formula; symmetry; system; theory; remark; result
C₁₀H₄Cl₄N₂O₂; #15; 6 GPa; vdW-DF-cx; -; computed smallest direct gap 2.482 eV
Al5P4Sb; R3m; -; HSE06 hybrid DFT; -; computed smallest direct gap 1.405 eV
Li₂C₂N₂SeS; #1; P1 atomic arrangement with 67% mixed pairs; r²SCAN+SOC; doubtful: it includes the strain energy of another functional's geometry; configurational energy (Pm ordering taken as zero) -0.416 meV/atom
LaSmBiO₂; #123; -; DFT (PBEsol); -; formation energy per atom -2.60 eV per atom
Bi₂CuAgO₄; #187; -; MACE-MPA-0 (machine-learned potential); without LO-TO splitting; highest phonon wavenumber at q = 0 (without LO–TO splitting) 587 cm-1
Ti₂ZrMoTe₈; #10; -; rVV10; -; lowest optical phonon frequency at Γ (imaginary shown as negative) 26.27 cm-1
Mo₃S₄Se₂; #156; -; rev-vdW-DF2; -; computed band gap 0.84 eV
Sr₂SI₂; #164; -; r²SCAN+D3(BJ); -; "density ρ 4.130 g cm⁻³; average nearest-neighbor distance 3.140 Å; unit-cell parameter a 4.467 Å; lattice parameter c 10.73 Å; mean S-site bond distance (CN = 6) 3.076 Å"
CoCu₃Al₄; #123; -; DFT (PBEsol); -; total magnetic moment per atom 0.04 μB per atom
Sr₂ScAuO₆; #225; 9 GPa; HSE06 hybrid DFT; -; computed band gap 3.53 eV
Ba2HfSTe2Se; Immm; -0.8% biaxial strain in the (010) plane; r2SCAN meta-GGA; -; "strain-induced change in total energy 1.502 meV/atom; ⟨σ_∥⟩ (tension positive) -0.870 GPa"
beta-CoB₄O₇; -; in the ferromagnetic phase; MS-B86bl; -; total magnetic moment per atom 0.25 μB per atom